Simulation summary

transition-state theory on optB88-vdW//r2SCAN+rVV10 (no better than guessing on published processes) run on bare W(110) versus amorphous Si3N4 with 4.3 NH2 and 4.3 NH per nm², initial uptake of MoF6 after the inhibitor aniline (100 Pa; a full layer wherever it stays), precursor at 10 Pa (remark: r2SCAN+rVV10 missed its lab check on sticking probabilities; first steps on ideal surfaces, not a film's selectivity; one patch of a glass that a learned potential made; the slab has a lower form; this approach missed its lab check on selectivity; uptake on W(110) may be too high) finished: log10 of the ratio of the uptake rate on W(110) to that on Si3N4 at 250 °C = 0.5, log10 of the ratio of the uptake rate on W(110) to that on Si3N4 at 400 °C = 1.8